{"compound": "α-alumina", "system": "C_O center, charge +1, spin 1/2, about C1 symmetry, nucleus: C with 1 O at 1.56 Å and 3 Al at 1.94 to 2.06 Å, part of the defect and with the most spin", "method": "HSE06", "remark": "this charge is never the stable one", "smallest-magnitude principal value of the ¹³C hyperfine tensor [MHz]": -10.8, "¹³C hyperfine principal value A_2 (intermediate in magnitude) [MHz]": -13.1, "A(¹³C) principal value (largest in magnitude) [MHz]": 198, "part of the ¹³C hyperfine constant a_iso due to core-electron spin polarization [MHz]": -78.5}
{"compound": "unsupported (11-20) slab of corundum-type α-Ga2O3 (space group R-3c) containing 6 cation layers", "system": "hkl relative to a 5.0 Å × 5.0 Å × 13.4 Å cell, unpassivated", "method": "r²SCAN+rVV10", "remark": "not checked against measurements; the k-mesh can miss a band edge", "mean IE of the two faces [eV]": 7.43, "EA (average of both surfaces) [eV]": 4.99, "calculated E_g (counting any surface states) [eV]": 2.5}